Formula & Case & Method & Remark & Result \\
\hline
amorphous ZrO2 on amorphous Al2O3 & O atom (bonded to 3 Al at 1.80 to 1.85 Å; 4.0 Å from the defect's centre; 2.8 Å into the amorphous Al2O3 from the interface) at an O vacancy (charge +2; 0.5 Å into the amorphous Al2O3 from the interface) in a stack & HSE06 ΔSCF & atoms' shifts narrowly missed their lab check; one small model of the interface; includes a wider rearrangement of the stack; includes this model's interface dipole; not converged with the cell's size & core-level O 1s binding-energy shift (relative to the mean line inside the amorphous ZrO2 without the defect) 1.20 eV \\
rhombohedral perovskite lanthanum aluminate & (Sr_La + N_O) complex, charge +2, atom: O with 1 N at 1.46 Å, 1 Al at 1.97 Å, 3 La at 2.60 to 3.10 Å and 1 Sr at 2.74 Å, 1.5 Å from the defect & r²SCAN ΔSCF & such values missed their lab check & core-level O 1s binding-energy shift (relative to the perfect crystal) 2.61 eV; initial-state part of the O 1s shift (relative to the perfect crystal) 2.63 eV; final-state (screening) part of the O 1s shift (relative to the perfect crystal) -0.02 eV \\
amorphous SiO2 on an amorphous InGaZnO4 substrate & O atom (bonded to 2 Zn at 1.93 to 2.03 Å, 1 Ga at 1.95 Å and 1 In at 2.04 Å; 2.6 Å from the defect's centre; 3.4 Å into the amorphous InGaZnO4 from the interface) at an O vacancy with added Cl (charge +1; 3.3 Å into the amorphous InGaZnO4 from the interface) in a stack & r²SCAN ΔSCF on HSE06 geometries & atoms' shifts narrowly missed their lab check; one small model of the interface; includes a wider rearrangement of the stack & core-level O 1s binding-energy shift (relative to the same atom without the defect) 0.58 eV \\
indium gallium oxide (amorphous, 3 In per 1 Ga) & O atom (of a hydroxyl; neighbours In at 2.14 Å (which has 6 O), In at 2.24 Å (6 O); H at 0.982 Å; 0.98 Å from the defect) at interstitial H (charge -1; as a hydroxyl; nearest metals In at 2.6 Å, In at 2.6 Å, In at 2.7 Å, In at 2.7 Å and In at 3.1 Å) & r²SCAN ΔSCF & a learned potential made the glass; metals trap two of the electrons, and in HSE06 such forms are almost never as stable as charge +1; includes a lasting rearrangement of the glass; without the cell's charged background, about 0.2 eV higher per unit of positive charge & core-level O 1s binding-energy shift (relative to its element's mean in the defect-free film) 1.06 eV \\
hydroxylated wurtzite ZnO(0001) (5.6 bridging OH/nm²) & O atom (in C4H9O; bonded to C, and to 2 Zn of the surface) of the adsorbed product of the step OH* + tBuOH → OtBu* + H2O, coverage 0.92 per nm² & PBEsol ΔSCF on r²SCAN+rVV10 geometries & not checked against measurements; the slab has an unscreened polarization field; the product may have lower forms & core-level O 1s binding-energy shift (relative to O bonded to H and C in gaseous tBuOH) -4.21 eV \\
baddeleyite (zirconia) & (Nb_Zr + Mg_Zr) complex, charge -1, atom: O with 1 Nb at 1.85 Å, 1 Mg at 2.11 Å and 1 Zr at 2.22 Å, 1.9 Å from the defect & r²SCAN ΔSCF & such values missed their lab check & core-level O 1s binding-energy shift (relative to the same site in the perfect crystal) 0.18 eV; core-level O 1s binding-energy shift (relative to the mean over O's sites in the perfect crystal) -0.04 eV; initial-state part of the O 1s shift (relative to the same site in the perfect crystal) 0.36 eV; final-state (screening) part of the O 1s shift (relative to the same site in the perfect crystal) -0.18 eV \\
indium zinc oxide (amorphous, 1 In per 2 Zn) & O atom (of a hydroxyl; neighbours Zn at 1.95 Å (which has 4 O), Zn at 1.97 Å (4 O), Zn at 2.03 Å (4 O); H at 1.028 Å; 1.03 Å from the defect) at interstitial H (charge +1; as a hydroxyl; nearest metals Zn at 2.3 Å, Zn at 2.4 Å, Zn at 2.6 Å, Zn at 2.6 Å and Zn at 2.6 Å) & r²SCAN ΔSCF & a learned potential made the glass; without the cell's charged background, about 0.2 eV higher per unit of positive charge & core-level O 1s binding-energy shift (relative to its element's mean in the defect-free film) 1.76 eV \\
amorphous HfO2 on an amorphous In3GaZn2O8 substrate & O atom (bonded to 1 Zn at 1.98 Å, 1 Hf at 2.01 Å and 1 In at 2.11 Å; 6.5 Å from the defect's centre; 0.7 Å into the amorphous In3GaZn2O8 from the interface) at an O vacancy with added 2 H (charge +4; 0.3 Å into the amorphous In3GaZn2O8 from the interface) in a stack & HSE06 ΔSCF & atoms' shifts narrowly missed their lab check; one small model of the interface; includes a wider rearrangement of the stack; the passivant doesn't stay bonded at the defect & core-level O 1s binding-energy shift (relative to the mean line inside the amorphous In3GaZn2O8 without the defect) 0.42 eV \\